According to MACE-MPA-0 (machine-learned potential), Ti5Mg [#187] (at a pressure of 10 GPa) has a volume of 16.7 Å³ per atom.
According to hybrid DFT (HSE06), TaCu3S2Te2 [#35] (at a pressure of 2 GPa) has a calculated band gap of 1.86 eV.
At the hybrid DFT (HSE06) level, Er2AsO2 [#139] shows a density of states within about 0.2 eV of the Fermi level of 0.127 states/eV per atom, a spin polarisation near the Fermi level of -2.71 % and a largest spin moment on one atom of 2.970 μB.
At the SevenNet-0 (machine-learned potential) level, SnHgNa2S4 [#82] shows an elastic constant C44 of 12.70 GPa, a highest zone-centre vibration of the computed cell of 319.5 cm⁻¹, a Poisson's ratio (Hill average) of 0.373, a longitudinal speed of sound in a polycrystal of 3.280 km/s, a transverse speed of sound in a polycrystal of 1.475 km/s and an elastic Debye temperature of 163.2 K.
According to DFT-PBEsol, Ga5InBP7 [#160] has a lowest optical phonon at the zone centre (negative if imaginary) of 41.47 cm⁻¹.
According to DFT (r2SCAN), La2Ni3Ge [R-3m] has a formation energy of -0.38 eV per atom.
At the rVV10 level, AlNaP2S6 [#5] shows an electron effective mass of 0.44 electron masses.
At the WC level, Au3Ir [#221] shows a mean Fermi velocity of 3.791 10⁵ m/s.
According to LDA (VWN), Sb2AlNAs2 [#156] has a density of states within about 0.2 eV of the Fermi level of 0.372 states/eV per atom.
At the SCAN level, CdAg2SiS2Se2 [#42] shows a calculated band gap of 0.85 eV.
According to DFT-PBEsol, BeBaSbH [#156] has a lowest optical phonon at the zone centre (negative if imaginary) of 110.9 cm⁻¹.
According to DFT-PBEsol, In4SiGeS2Te4 [#38] (at a pressure of 0.5 GPa) has a density of states within about 0.4 eV of the Fermi level of 0.394 states/eV per atom.